First-principles data

## CaSrSi [No. 129]
DFT (PBEsol) results
C44: 17.80 GPa
VRH Poisson's ratio: 0.252
polycrystalline longitudinal sound velocity: 4.662 km/s
transverse sound velocity v_t of the polycrystalline aggregate: 2.683 km/s
Θ_D (elastic): 284.8 K

## Sr3PdSn3Bi2 [P-62m]
hybrid DFT (HSE06) results
remark: doubtful: it includes the strain energy of another functional's geometry
formation enthalpy: -0.71 eV/atom